Computed values

Th3GaN (Pm-3m) by r2SCAN -> rigidity modulus 47 GPa, Young's modulus E 121 GPa
BaV2As2 (I4/mmm) by PBEsol -> heat of formation -0.71 eV per atom
Ba5Sr (P6_3/mmc, hexagonal) by r2SCAN -> mean atomic volume 64.8 Å^3/atom
CoNi14In7 (Amm2) by r2SCAN -> mean atomic volume 13.9 Å^3/atom
Ba2ThSnO6 (C2/m, monoclinic) by r2SCAN -> mean atomic volume 16.2 Å^3/atom
CaGa (Cmcm, orthorhombic) by PET-MAD corrected by r²SCAN -> volumetric enthalpy of fusion (based on cold-crystal density) 0.92 kJ/cm³
LiMnGaF7 (Cc, monoclinic) by r²SCAN+U -> density 4.01 g/cm³, energy above the lowest-energy combination of other phases 19 meV atom⁻¹
Mg2SiS4 (Pc, monoclinic) by HSE06 -> computed energy gap 4.27 eV